As2S2Se (R3m, no. 160) by v2-sregTM -> electron effective mass m* 0.21 mₑ
SrGe2Te3 (P-3m1, no. 164) by GGA-PBEsol -> electron effective mass m* 0.16 mₑ
KHI2 (I4/mcm, no. 140) by GGA-PBEsol (remark: doubtful) -> electron effective mass m* 0.29 mₑ
Nb2GaInMg4N8 (Pm, no. 6) by mBEEF -> electron effective mass m* 1.38 mₑ
GeHfO4 (Cmmm, no. 65) by TASK -> electron effective mass m* 0.39 mₑ
MgCs2GeCl6 (Fm-3m, no. 225) by GGA-PBEsol -> electron effective mass m* 0.42 mₑ
scandium orthotantalate (C2/m, no. 12) by r2SCAN+D3(BJ)-ATM -> electron effective mass m* 0.94 mₑ
Li4Rb4TeSe3 (I4mm, no. 107) by r2SCAN meta-GGA -> electron effective mass m* 0.28 mₑ
Pb2HfSnO6 (R3) by LAK -> electron effective mass m* 0.85 mₑ
ordered In0.2Ga0.8Sb (Imm2, no. 44) by r2SCAN meta-GGA (remark: doubtful: the gap is so narrow that the bands may be inverted) -> electron effective mass m* 0.02 mₑ
PdNa2S2 (Cmc21, no. 36) by GGA-PBEsol -> electron effective mass m* 0.65 mₑ
Sn3Pt4Ti4Si (P-43m, no. 215) by LAK -> electron effective mass m* 0.77 mₑ
Bi2MgO6 (C2/m, no. 12) by HISS+SOC -> electron effective mass m* 0.31 mₑ
Zn3Cd2BeTe6 (P3m1, no. 156) by GLLB-SC -> electron effective mass m* 0.11 mₑ
WCaRaBaO6 (F-43m, no. 216) by GGA-PBEsol -> electron effective mass m* 0.76 mₑ
ZnNaTeH (R-3m, no. 166) by TASK -> electron effective mass m* 0.34 mₑ